Calculated properties

crystal  system  functional  remark  net Cu gain per ALD cycle at a substrate temperature of 300 °C [atoms/nm²]  net Cu gain per ALD cycle at a substrate temperature of 400 °C [atoms/nm²]
plasma-free ALD of copper onto Cu(111) with sequential [Cu(iPr-amd)]2 and then H2O2 exposures  doses: 10 Pa for 2 s then 100 Pa for 10 s, with 5 s purges, iPr-amd: N,N'-diisopropylacetamidinate  a mean-field microkinetic model on r2SCAN+rVV10//rev-vdW-DF2 (worse than guessing on published processes)  this model missed its lab check; the precursor already loosens a ligand as it lands; the model has no sink for the precursor's carbon, so any that stays limits growth; saturation is unsure, as dense layers rebuild the surface; unlimited, CVD-like growth from an endless supply of gas, with solid C favoured  42000  200000